compound	system	theory	remark	initial-state Zn 1s core-level binding energy shift relative to the Zn average in the defect-free film [eV]	Zn 1s binding energy shift in the initial-state approximation, relative to the same atom without the defect [eV]
amorphous InGaZnO4 of low density (5.24 g/cm³)	Zn atom (with a share of the trapped electrons; neighbours O at 1.95, 1.97 and 1.99 Å; nearest metal Ga at 2.44 Å; 1.52 Å from the defect) at an O vacancy (charge 0; the missing O was bonded to 2 Ga and 1 Zn; nearest metals Zn at 1.5 Å, Ga at 1.5 Å, Ga at 2.6 Å, In at 3.3 Å and In at 3.8 Å)	r2SCAN	not checked against measurements; a learned potential made the glass; includes a lasting rearrangement of the glass; with the core hole its sign may differ	0.15	0.33